amorphous InGaZnO4, In atom (neighbours O at 2.09, 2.09, 2.11, 2.15 and 2.29 Å; nearest metal Zn at 3.10 Å; 4.93 Å from the defect) at an O vacancy holding one H (charge 0; as H on metal; the missing O was bonded to 3 In; nearest metals In at 2.0 Å, In at 2.2 Å, In at 2.3 Å, Zn at 3.1 Å and In at 3.1 Å) by LAK on r2SCAN geometries (remark: not checked against measurements; a learned potential made the glass; the structure isn't a minimum in HSE06; it may ionize in a larger cell; the isotropic part lacks core polarization; this form is never the stable one in HSE06) → isotropic ¹¹⁵In hyperfine coupling 75.0 MHz, principal ¹¹⁵In hyperfine value (smallest in size) 74.0 MHz, principal ¹¹⁵In hyperfine value (middle in size) 75.0 MHz, principal ¹¹⁵In hyperfine value (largest in size) 77.0 MHz